Computed values

As3 Ga7 N1 P3 (R3m) by PET-OMat-S+D3(BJ) (machine-learned potential) → c44 37.97 GPa, VRH Poisson's ratio 0.268, Vickers hardness (empirical model) 6.363 GPa, isotropic aggregate V_P 5.235 km s⁻¹, transverse acoustic velocity v_T in polycrystalline form 2.949 km s⁻¹, θ_D^el 359.4 K
zinc nickel vanadium oxide Zn₅NiV₄O₁₆ (C2/m) by PBEsol → net magnetization 0.08 μB/atom
LuScIn2N4 (P2/m) by vdW-DF-C09 → cell volume per atom 12.5 A^3/atom
Al4 As4 Ga2 N1 P1 (Cm) by r2SCAN → m_e* 0.14 mₑ
BaNbNO2 (P4mm) by TPSSh → calculated lowest direct bandgap 2.747 eV
intermetallic Nb₄Ta₃Mo₂ (P3̄m1), fixed Nb₄W₃Mo₂ cell by HISS → density of electronic states g(E) within roughly 0.2 eV on either side of the Fermi level 0.794 states/eV per atom
C3 Si2 Ti1 (P3m1) by PBEsol → cell volume per atom 11.2 A^3/atom
intermetallic FeGa (Pm3̄m) by PBEsol+SOC (remark: doubtful: the result may owe much to the strain of another method's geometry) → density of electronic states g(E) within roughly 0.2 eV on either side of the Fermi level 1.282 states/eV per atom
calcium strontium zirconium oxide Ca₂SrZr₂O₇ (I4/mmm) by r2SCAN → min. optical phonon freq. at Γ (imag. as negative) -119.8 cm-1, direction-averaged optical dielectric constant 4.010, direction-averaged n(0) 2.003, refractive index difference n_e − n_o 0.033
SnSb3 (Pmm2) by PBEsol → cell volume per atom 28.5 A^3/atom
intermetallic TiRuCuSn (I4̄m2), fixed TiRuIrSn cell by LDA → density of electronic states g(E) within roughly 0.2 eV on either side of the Fermi level 1.010 states/eV per atom, average v_F 1.735 10⁵ m/s
Cl3 H1 Hg1 (P1̄), at a pressure of 1.5 GPa by rVV10 → min. optical phonon freq. at Γ (imag. as negative) 22.38 cm-1
Sc4AsP2Te (Cmmm) by PBEsol → mass density 4.600 g/cm3, ⟨d_NN⟩ 2.669 Å, lattice parameter a 7.703 Å, lattice parameter b 10.86 Å, cell length c 3.833 Å, mean distance between the phosphorus site and the 6 closest atoms 2.719 Å
intermetallic SrIn₂ (Imma) by PBEsol → cell volume per atom 28.8 A^3/atom
TaNb3C4 (Pm-3m) by SevenNet-0 (machine-learned potential) (remark: without LO-TO splitting) → highest optical phonon frequency at Γ 489 cm-1
Ag1 O1 Te1 (P1), ε_biax = -2% in the (001) plane by r2SCAN → min. optical phonon freq. at Γ (imag. as negative) 28.43 cm-1, direction-averaged optical dielectric constant 8.524, direction-averaged n(0) 2.920